Crystal & Case & Method & Remark & Result \\
\hline
β-trisilicon tetranitride & O–Hf defect pair (O$_{\mathrm{i}}$–Hf$_{\mathrm{Si}}$), charge -2, atom: N with 2 Si at 1.70 Å and 1 Hf at 2.03 Å, 2.0 Å from the defect & PBEsol ΔSCF on r2SCAN geometries & such values missed their lab check & core-level N 1s binding-energy shift (relative to the same site in the perfect crystal) -1.86 eV; core-level N 1s binding-energy shift (relative to the mean over N's sites in the perfect crystal) -1.76 eV \\
TiN(111)/o-Hf$_{0.5}$Zr$_{0.5}$O$_{2}$/TiN(111) capacitor with 5.6 excess O atoms/nm² & N atom (bonded to 5 Ti at 1.96 to 2.11 Å; 2.2 Å from the defect's centre; 1.1 Å into the electrode from the electrode's outer plane that the polarization points towards) at a Ti vacancy (2.3 Å into the electrode from the electrode's outer plane that the polarization points towards) in a stack & LAK ΔSCF on r2SCAN geometries & atoms' shifts narrowly missed their lab check; one small model of the interface; the oxide has a head-to-head domain wall & core-level N 1s binding-energy shift (relative to the same atom without the defect) -0.64 eV \\
clean Cu(111) & N atom (bonded to 2 C and Hf, and to Cu of the surface; one of 2 alike) of intact adsorbed Hf(NEtMe)4, θ = 0.67 nm⁻² & PBEsol ΔSCF on r2SCAN+rVV10 geometries & not checked against measurements & core-level N 1s binding-energy shift (relative to N bonded to 2 C and Hf in gaseous Hf(NEtMe)4, after adding the adsorbate-free surface's work function) 0.23 eV \\
clean c-TaN(100) with a distorted structure & N atom (bonded to H and 2 C, and to Ta of the surface) of intact adsorbed pyrrole, θ = 0.65 nm⁻² & r2SCAN ΔSCF on r2SCAN+rVV10 geometries & not checked against measurements; the thin slab distorts; the surface is metastable, as it has a lower form; the slab is probably too thin, so it may be 0.4 eV off & core-level N 1s binding-energy shift (relative to N bonded to H and 2 C in gaseous pyrrole, after adding the adsorbate-free surface's work function) -2.88 eV; initial-state part of the N 1s shift (relative to N bonded to H and 2 C in gaseous pyrrole, after adding the adsorbate-free surface's work function) -0.08 eV; final-state (screening) part of the N 1s shift (relative to N bonded to H and 2 C in gaseous pyrrole, after adding the adsorbate-free surface's work function) -2.80 eV \\
(101)-oriented α-cristobalite SiO$_{2}$ with a single-silanol surface concentration of 4.9 × 10¹⁴ cm⁻² & N atom (in C16H41N4Nb; bonded to H, 2 C and Nb; donating an H bond to O; N-C 1.49 Å, N-Nb 2.38 Å) of reacted Nb(NtBu)(NEt2)3 (turned into C16H41N4Nb (with H2 from the slab, on O)), θ = 0.61 nm⁻² & PBEsol ΔSCF on r2SCAN+rVV10 geometries & not checked against measurements; other products may be lower & core-level N 1s binding-energy shift (relative to N bonded to 2 C and Nb in gaseous Nb(NtBu)(NEt2)3, a mean over 3 such atoms) 2.71 eV \\
clean Si(111) 2×2, adatom/rest-atom reconstructed & N atom (bonded to 2 H and C) of intact adsorbed aniline, θ = 0.65 nm⁻² & PBEsol ΔSCF on r2SCAN+rVV10 geometries & not checked against measurements; the real surface's full reconstruction is left out & core-level N 1s binding-energy shift (relative to N bonded to 2 H and C in gaseous aniline) -1.11 eV \\
(0001)-oriented wurtzite-phase ZnO, surface-hydroxylated to 5.6 bridging OH groups/nm² & N atom (in C9H17N2Zr; bonded to 2 C and Zr, and to Zn of the surface; one of 2 alike) of the adsorbed product of the step O-H* + ZrCp(NMe2)3 → O-Zr(C5H5)(NMe2)2* + HNMe2, θ = 0.92 nm⁻² & PBEsol ΔSCF on r2SCAN+rVV10 geometries & not checked against measurements; the slab has an unscreened polarization field; the product may have lower forms & core-level N 1s binding-energy shift (relative to N bonded to 2 C and Zr in gaseous ZrCp(NMe2)3, a mean over 3 such atoms) -1.83 eV \\
bare, unpassivated (10-10) AlN & N atom (bonded to 2 C and Hf, and to Al of the surface; one of 3 alike) of intact adsorbed Hf(NMe2)4, θ = 0.59 nm⁻² & r2SCAN ΔSCF on r2SCAN+rVV10 geometries & not checked against measurements; partly dissociated, with a bond stretched by over 18% & core-level N 1s binding-energy shift (relative to N bonded to 2 C and Hf in gaseous Hf(NMe2)4) 0.60 eV; initial-state part of the N 1s shift (relative to N bonded to 2 C and Hf in gaseous Hf(NMe2)4) 1.60 eV; final-state (screening) part of the N 1s shift (relative to N bonded to 2 C and Hf in gaseous Hf(NMe2)4) -1.00 eV \\
amorphous HfO$_{2}$ surface at a coverage of 6.7 OH per nm² & N atom (in C4H13HfN2O; bonded to 2 C and Hf, and to Hf of the surface) of the adsorbed product of the step O-Hf(NMe2)3* + H2O → O-Hf(NMe2)2(OH)* + HNMe2 (earlier: Hf(NMe2)4 binds at O-H and loses NMe2 as HNMe2), θ = 0.84 nm⁻² & r2SCAN ΔSCF on r2SCAN+rVV10 geometries & not checked against measurements; one small patch, and a learned potential made the glass; the product may have lower forms & core-level N 1s binding-energy shift (relative to N bonded to 2 C and Hf in gaseous Hf(NMe2)4) -0.44 eV; initial-state part of the N 1s shift (relative to N bonded to 2 C and Hf in gaseous Hf(NMe2)4) 0.48 eV; final-state (screening) part of the N 1s shift (relative to N bonded to 2 C and Hf in gaseous Hf(NMe2)4) -0.92 eV \\
bare, unpassivated (110) GaAs & N atom (bonded to 2 C and Hf, and to Ga of the surface) of intact adsorbed HfCp(NMe2)3, θ = 0.74 nm⁻² & HSE06 ΔSCF on r2SCAN+rVV10 geometries & not checked against measurements & core-level N 1s binding-energy shift (relative to N bonded to 2 C and Hf in gaseous HfCp(NMe2)3, a mean over 3 such atoms) 0.64 eV \\
Ru(0001), with a quarter layer of O in hcp hollows (2×2) & N atom (in C8H20N2Si; bonded to H, C and Si, and to Ru of the surface) of reacted SiH2(NHtBu)2 (split into C8H20N2Si (on O and Ru) and 2 × H (on Ru)), coverage 0.57 per nm² & RPBE ΔSCF on r2SCAN+rVV10 geometries & not checked against measurements; other products may be lower & core-level N 1s binding-energy shift (relative to N bonded to H, C and Si in gaseous SiH2(NHtBu)2, after adding the adsorbate-free surface's work function) -0.13 eV \\
Mo(110) with one threefold-site O atom per two top-layer Mo atoms (2×1 periodicity) & N atom (bonded to 2 C and Hf, and to Mo of the surface; one of 2 alike) of intact adsorbed HfCp(NMe2)3, θ = 0.89 nm⁻² & r2SCAN ΔSCF on r2SCAN+rVV10 geometries & not checked against measurements; at best metastable, as a reacted form is lower & core-level N 1s binding-energy shift (relative to N bonded to 2 C and Hf in gaseous HfCp(NMe2)3, a mean over 3 such atoms, after adding the adsorbate-free surface's work function) 0.33 eV; initial-state part of the N 1s shift (relative to N bonded to 2 C and Hf in gaseous HfCp(NMe2)3, a mean over 3 such atoms, after adding the adsorbate-free surface's work function) 2.44 eV; final-state (screening) part of the N 1s shift (relative to N bonded to 2 C and Hf in gaseous HfCp(NMe2)3, a mean over 3 such atoms, after adding the adsorbate-free surface's work function) -2.11 eV \\